First-principles data

Crystal & Space group & Case & Theory & Remark & Result \\
\hline
protonolysis reaction Zn(CH3)2(g) + HCl(g) → Zn(CH3)Cl(g) + CH4(g) & - & - & ωB97M-V//ωB97X-D3(BJ) & this method missed its lab check on activation energies & ΔH‡ (298 K, singlet path, vs. separated reactants) 32.7 kJ/mol \\
gaseous HfF4(NHMe2) & - & name: (dimethylamine)tetrafluorohafnium & r2SCAN-D4//ωB97X-D3(BJ) & not checked against measurements; the ion is at best metastable; a dipole-bound anion wouldn't show in this basis & AEA -0.24 eV \\
clean Cu(111) surface & - & C atom (in C6H15InN; bonded to 2 H, N and C) of reacted (3-dimethylaminopropyl)dimethylindium (split into C6H15InN (on Cu) and CH3 (on Cu)), adsorbate coverage of 1.14 per nm² & PBEsol ΔSCF on r2SCAN+rVV10 geometries & its lab check passed, but had no case like this; other products may be lower & C 1s core-level binding energy relative to E_F (calibrated against one experimental peak) 285.66 eV \\
bare Ru(0001) & - & reaction Ru(tmm)(CO)3 → Ru(tmm)(CO)2* + CO* (Ru(tmm)(CO)3 = tricarbonyl(trimethylenemethane)ruthenium) at a full inhibitor layer of benzotriazole (bound by benzotriazole → C6H5N3*; 1.9 per nm²), 1.57 nm² cell & optB88-vdW//r2SCAN+rVV10 & not checked against measurements; the inhibitors move aside, over an unknown barrier & energy of the adsorbed products relative to the separated reactants -2.37 eV \\
single Au adatom on a free-standing pristine 1T-SnS2 monolayer & - & at the highest point of the minimum-energy path through the sheet & r2SCAN+rVV10 & the spin state depends on the k-mesh & Hirshfeld atomic spin moment, Au 0.03 Bohr magnetons; N↑ − N↓ 1 Bohr magnetons \\
surface decomposition of SiClF3* to SiF3* + Cl* on the Si termination of CoSi2(111) & - & - & harmonic transition-state theory on RPBE//rev-vdW-DF2 & - & 300 °C reverse rate constant per site at unit coverages, log10(k/s⁻¹) -1.7; common logarithm of the reaction probability per molecule striking the surface from the gas at 300 °C -16.2 \\
SbBr3 (solid) & - & molecular crystal, space group Pnma & rev-vdW-DF2 & this method missed its lab check on differences between like compounds; the crystal's bond lengths may be wrong, to judge by measurements & zero-point energy contribution to the sublimation enthalpy -1.3 kJ/mol \\
N on O's site in amorphous In-Ga oxide (In:Ga = 2:1) & - & at an O site originally bonded to Ga at 1.85 Å, Ga at 1.87 Å, In at 2.30 Å & DD-PBE0 & a learned potential made the glass; not checked against measurements, and a related check on crystals missed; one site in one model; may include the glass's own relaxation & (+1/-1) level's depth below the conduction band minimum 0.82 eV; (+1/-1) level relative to the valence band maximum 2.34 eV \\
alpha-Al2O3 & R-3c & C on Al's site next to C on Al's site, in its lowest form at each charge & DFT (r2SCAN) & not checked against measurements & lowest diagonal component of the elastic dipole tensor in its principal axes, for charge state +2 and a Fermi level at the valence band edge (positive if it swells the crystal) -12.6 eV; intermediate principal double-force moment of the defect (elastic dipole, positive = expansive), charge +2, Fermi level at the top of the valence band -5.6 eV; elastic dipole tensor, max. principal value (q = +2, E_F at VBM, > 0 for expansion) 28.7 eV \\
the gas-phase reaction CFCl3 → CCl3 + F & - & - & a collision-limit estimate on PBE0-D3(BJ) & not checked against measurements & log10 of an upper bound on the high-pressure rate constant in s⁻¹ at 200 °C -28.5; log10 of an upper bound on the high-pressure rate constant in s⁻¹ at 300 °C -20.5; log10 of an upper bound on the high-pressure rate constant in s⁻¹ at 400 °C -14.8 \\
single Pb adatom on a free-standing pristine 1T-PtSe2 monolayer & - & - & RPBE on r2SCAN+rVV10 geometries & the same calculation in r2SCAN+rVV10 missed its lab check; may not be converged & −ΔE_ads at the most stable site, relative to the free atom 1.10 eV; relative energy of the permeation transition state (reference: isolated atom) 1.15 eV \\
wurtzite GaN alloyed with Zn and Ti at 8.33% and 8.33% of the cation sites, respectively & - & (0001) growth plane, 0% biaxial strain, disorder represented by a single quasi-random Ga40Zn4Ti4N48 supercell & r2SCAN+rVV10 & not checked against measurements & longitudinal acoustic velocity along c (open circuit) 7.84 km/s \\
clean 2×1-reconstructed Si(001) surface containing rebonded SB steps & - & reaction SiH2(g) → SiH2* (addition to dangling bonds; the Si atom bridges the two sites) at two neighbouring rebonded atoms at a step's foot (bare Si and bare Si), cell cross-section 4.73 nm² parallel to the surface & RPBE//r2SCAN+rVV10 & not checked against measurements; a structure isn't fully relaxed; its electronic state is in doubt; the steps were kept buckled, though a level form with spins is lower in some methods & reaction energy relative to the separated reactants -3.26 eV \\
wurtzite GaN alloyed with Zn and Ti at 25% and 25% of the cation sites, respectively & - & relaxed lattice parameters and positions (zero stress), one Ga24Zn12Ti12N48 SQS, no configurational averaging & r2SCAN+rVV10 & - & mean Z*_⊥(Ga), perpendicular to c 2.81 e; average Born effective charge of Ga, ∥ c 2.91 e; mean Z*_⊥(Zn), perpendicular to c 1.96 e; average Born effective charge of Zn, ∥ c 2.11 e; mean Z*_⊥(Ti), perpendicular to c 3.62 e; average Born effective charge of Ti, ∥ c 3.87 e \\
HfSi & No. 62 & off-stoichiometric, +0.2 at.% Si & r2SCAN + transition-state theory with r2SCAN vibrations & this method missed its lab check on diffusion in compounds; a lower path may exist & diffusion activation energy Q of Hf along [100] for net transport, not tracer diffusion, at 300 °C 4.19 eV; log10 of the mass-transport (non-tracer) diffusion coefficient of Hf along the a axis in cm²/s at 100 °C -60.7; log10 of the mass-transport (non-tracer) diffusion coefficient of Hf along the a axis in cm²/s at 300 °C -41.0; log10 of the mass-transport (non-tracer) diffusion coefficient of Hf along the a axis in cm²/s at 400 °C -35.5; pre-exponential factor of the net-transport (not tracer) diffusion coefficient of Hf along a 8e-05 cm²/s; V_a of D_Hf parallel to the a-axis (net-transport diffusivity, not tracer) 1.29 atomic volumes \\
amorphous In-Zn-O with In:Zn = 1:3 & - & Zn atom (neighbours O at 1.95, 1.97, 2.03 and 2.04 Å; nearest metal Zn at 2.87 Å), defect-free quenched configuration #1 & HSE06 ΔSCF on r2SCAN geometries & not checked against measurements; a learned potential made the glass & E_B(Zn 2p) − ⟨E_B(Zn 2p, defect-free film)⟩ 0.18 eV \\
Co & No. 194 & (0001) cleavage with H occupying interstitial sites on the fracture plane, H coverage of the plane 38.25 atoms nm⁻² or 2 per primitive 1×1 cell, no net cell charge, cleavage through a 1.98 Å interlayer gap & DFT (PBEsol) & - & unrelaxed E_sep (opening δ = 0.25 Å) 0.431 J/m^2; unrelaxed E_sep (opening δ = 0.45 Å) 1.070 J/m^2; unrelaxed E_sep (opening δ = 0.65 Å) 1.725 J/m^2; unrelaxed E_sep (opening δ = 0.9 Å) 2.426 J/m^2; unrelaxed E_sep (opening δ = 1.4 Å) 3.270 J/m^2; unrelaxed E_sep (opening δ = 2.2 Å) 3.668 J/m^2 \\
Ag & No. 225 & - & RPBE on rescaled r2SCAN geometries & not checked against measurements & bulk ballistic G/A along [111] (T = 300 K) 0.826 ×10¹⁵ S/m² \\
amorphous multicomponent oxide with In, Ga and Zn cations in a mole ratio of 2:2:1 & - & In atom (bonded to 6 O at 2.12 to 2.61 Å), defect-free quenched configuration #1 & HSE06 on r2SCAN geometries & such values missed their lab check, which had only other elements; a learned potential made the glass & quadrupole coupling constant C_Q of ¹¹⁵In 331 MHz \\
gaseous AlCl(OSiMe3) & - & name: chloro(trimethylsiloxo)aluminium & ωB97M-V//ωB97X-D3(BJ) & not checked against measurements & vertical IE 8.30 eV; adiabatic IP (cation undergoes rearrangement) 6.62 eV; vertical first electron affinity 1.58 eV; AEA 2.17 eV; VDE (anion) 2.71 eV \\
clean Mo(110) surface & - & C atom (in C2H5; bonded to 2 H and C, and to 3 Mo of the surface) of reacted AlEt3 (split into C4H10Al (on Mo) and C2H5 (on Mo)), adsorbate coverage of 0.89 per nm² & RPBE ΔSCF on r2SCAN+rVV10 geometries & not checked against measurements; other products may be lower & core-level C 1s binding-energy shift (relative to C bonded to 2 H, C and Al in gaseous AlEt3, after adding the adsorbate-free surface's work function) -0.12 eV \\
aqueous complex formation ([Zn(C2H8N2)(H2O)4]^2+ + C2H8N2 = [Zn(C2H8N2)2(H2O)2]^2+ + 2 H2O) & - & ligand, in any protonation state: ethylenediamine & ωB97M-V/SMD//B3LYP-D4 with 12 explicit outer waters & this method missed its lab check; the method's mean absolute error on like measurements is 1.8 log units; a structure keeps a stray imaginary mode & decadic logarithm of the complexation constant at 25 °C 7.6; standard molar Gibbs energy of reaction at 25 °C -43.4 kJ/mol \\
heavily Sb-doped Si3Ge (P-4m2) with 2.08% substitution on the Si sublattice (7.5×10²⁰ cm⁻³) & - & ordered alloy, periodic array of neutral dopants, site beside 2 Si and 2 Ge, at the undoped r2SCAN lattice, site symmetry mm2, no spin-orbit coupling & TASK on r2SCAN geometries & the same calculation in HSE06 missed its lab check; another form is close in energy, and other methods may prefer it & rigid-band electron optical effective mass of the undoped host at equal carrier density 0.433 m₀; unscreened plasma frequency ħω_p (rigid-band model of the undoped host, same electron density) 1.55 eV \\
Pd2Si & No. 189 & interstitial N (N_i) diffusion & PBEsol on rescaled r2SCAN geometries & not checked against measurements & classical migration barrier in the [001] direction (no zero-point correction) 1.11 eV; diffusion barrier along [001] with r2SCAN zero-point correction 1.12 eV \\
SiO2/Si0.75Ge0.25(110) strained to Si & - & model's 21 Si atoms bonded to two Ge and two Si in the Si0.75Ge0.25 in a stack & PBEsol on HSE06 geometries & atoms' shifts narrowly missed their lab check; one small model of the interface; the frozen core made Si's shifts 12% too large in test molecules & average initial-state Si 2p core-level shift relative to the mean binding energy inside the Si0.75Ge0.25 0.00 eV; lowest value of the initial-state Si 2p core-level shift (CLS) with the mean line inside the Si0.75Ge0.25 set to zero -0.24 eV; highest initial-state contribution to the Si 2p XPS shift from the mean line inside the Si0.75Ge0.25 0.10 eV \\
alpha-GeTe & R3m & Y on Ge's site & r2SCAN+rVV10 with HSE06 band edges & a further charge may be stable; this method missed its lab check & highest stable charge state 1 e; lowest value of q among the stable charge states 0.00 e \\
pair of neutral Sr and Cs atoms in vacuum & - & zero of energy at infinitely separated atoms, lowest electronic state obtained & scalar-relativistic LDA & not checked against measurements & pair interaction energy at an interatomic distance of 0.35 Å 8131.2 eV; pair interaction energy at an interatomic distance of 0.4 Å 5566.6 eV; pair interaction energy at an interatomic distance of 0.45 Å 3975.0 eV; pair interaction energy at an interatomic distance of 0.5 Å 2949.6 eV; pair interaction energy at an interatomic distance of 0.6 Å 1717.6 eV; pair interaction energy at an interatomic distance of 0.7 Å 1016.4 eV \\
BaAl2Ge2 & Pnma & r2SCAN structure, axes b < a < c & r2SCAN + Boltzmann transport with a constant mean free path & this method missed its lab check; its Fermi surface is small, so slight doping could change this greatly; the mean Hall coefficient's sign depends on the scattering that is assumed; the bands' parts of the mean Hall coefficient nearly cancel, so unequal scattering could change even its sign; so anisotropic that a polycrystal's value can lie far from the mean & ordinary Hall coefficient for B ∥ a and ω_cτ ≪ 1 at 295 K (R_H < 0 for electrons) 162 ×10⁻¹⁰ m³/C; ordinary R_H at 295 K (H ∥ b, low-field limit, negative if electron-like) 54.3 ×10⁻¹⁰ m³/C; 295 K low-field ordinary Hall coefficient (B along c, electrons negative, holes positive) -83.1 ×10⁻¹⁰ m³/C; direction-averaged ordinary low-field Hall coefficient R_H at 295 K (negative for electrons) 44.5 ×10⁻¹⁰ m³/C \\
clean GaP(001)-2×4 with mixed dimers & - & reaction InCH3(g) → InCH3* (adsorption of a growth species), 2.36 nm² cell & HSE06-D3(BJ)//r2SCAN+rVV10 & not checked against measurements; a bond of the slab itself opens & adsorption energy (negative if bound) -1.78 eV \\
gaseous WF5(OiPr) & - & - & PBE0-D3(BJ) & - & shortest W-F bond length (center to ligand) 1.844 Å; longest W-F bond length, centre to ligand 1.857 Å; W-O bond distance, center to ligand 1.802 Å; intrinsic atomic orbital partial charge on the central tungsten 2.38 e; Bader partial charge on the W centre 3.49 e \\
amorphous In-Ga-Zn oxide (In:Ga:Zn = 3:1:2) & - & Zn atom (neighbours O at 1.95, 1.96, 2.00 and 2.08 Å; nearest metal Zn at 2.97 Å; 2.32 Å from the defect) at interstitial H (charge +1; as a hydroxyl; nearest metals Zn at 2.3 Å, Zn at 2.3 Å, In at 2.6 Å, In at 2.9 Å and In at 3.0 Å) & DFT (r2SCAN) & not checked against measurements; a learned potential made the glass; without the cell's charged background, about 0.2 eV higher per unit of positive charge; with the core hole its sign may differ & initial-state Zn 1s core-level binding energy shift relative to the Zn average in the defect-free film 0.45 eV; initial-state chemical shift of the Zn 1s XPS binding energy from the same atom's defect-free value 0.43 eV \\
interstitial O in a non-crystalline In-Ga-Zn mixed oxide (In:Ga:Zn = 5:1:6 by moles of metal) & - & at a site where it rests at charge 0 as a peroxide ion, with O bonded to Zn at 2.00 Å, In at 2.18 Å, and O bonded to Zn at 2.05 Å, In at 2.20 Å, In at 2.34 Å & HISS & a learned potential made the glass; not checked against measurements, and a related check on crystals missed; a single hole may be bound too weakly; one site in one model; includes a lasting rearrangement of the glass & (0/-1) level's depth below the conduction band minimum 1.00 eV; (-1/-2) level's depth below the conduction band minimum 1.63 eV; (0/-1) level relative to the valence band maximum 2.11 eV; (-1/-2) level relative to the valence band maximum 1.49 eV \\